Calculated properties

With HSE06, we obtain for BiSb7 (space group R3m) a Hill shear modulus of 24.30 GPa, an E_VRH of 59.52 GPa, a largest normal-mode wavenumber at the simulation cell's Brillouin-zone center of 165.1 cm^-1, an alloy formation energy referenced to the R-3m phases of bismuth and antimony of 1.827 meV atom⁻¹, a Poisson's ratio νH in the Hill approximation of 0.225 and a polycrystalline longitudinal elastic wave velocity vl of 3.150 km s⁻¹.
With SevenNet-l3i5 (machine-learned potential), we obtain for As1 Cu1 S1 (space group Pmn21) a Hill shear modulus of 21.00 GPa, an E_VRH of 58.06 GPa, a Poisson's ratio νH in the Hill approximation of 0.383, a polycrystalline longitudinal elastic wave velocity vl of 4.541 km s⁻¹, an aggregate shear-wave velocity VS of 1.979 km s⁻¹ and a Debye temperature from elastic constants of 255.8 K.